DFT results

| Compound | Symmetry | Case | Theory | Remark | E_bind for La_Hf^1- + S_O^4+ → (La_Hf–S_O)^3+ (energy cost of separating the pair) [eV] |
|---|---|---|---|---|---|
| monoclinic HfO2 | P21/c | La on Hf's site next to S on O's site | PBE0 | the host may rearrange around La_Hf–S_O(+3); a level of La_Hf–S_O may be missing | 1.48 |